Simulation summary

Calculations on Si2Te3 (silicon telluride) [P-31m, No. 162] with r2SCAN+rVV10 yield a density of 5.145 g/cm³, a mean distance to the nearest neighbour of 2.536 Å, a lattice constant a of 6.795 Å, a lattice constant c of 7.085 Å and a mean distance from Si to its 4 nearest neighbours of 2.653 Å. In experiments on Si2Te3 (P-31c), the density is 4.39 g/cm³.

Calculations on Sc3Zn4Al2 [C2/m, No. 12] with PBEsol yield a volume of 17.2 Å³/atom.

Calculations on a neutral Ga vacancy (next to 3 As and 1 Sb) in In2Ga4As5Sb [C2] (24-atom cell, from the pure elements) with PET-MAD-S 1.6 (machine-learned potential) yield a formation energy of 2.69 eV.

With r2SCAN+D3(BJ)-ATM, we obtain for the neutral point defect N_i in Li4Ca3Si2N6 [C2/m, No. 12] (30-atom cell) a net spin moment of the cell of 1 μB and a largest spin moment on one atom of 0.215 μB.